Calculated properties

formula  system  method  Bader charge on Al [e]  total Bader charge on the ligands [e]  outward relaxation of the Al atom [Å]  shortest bond length between the Al atom and the surface [Å]  number of bonds still linking the Al atom to the surface
α-AlF3(01-12) at its sixfold site  top Al atom (originally bonded to 6 F) carrying 1 dmae (the surface has 1 F fewer; dmae = 2-dimethylaminoethoxide), 1.92 nm² cell  r2SCAN+rVV10  2.65  -0.77  -0.01  1.82  5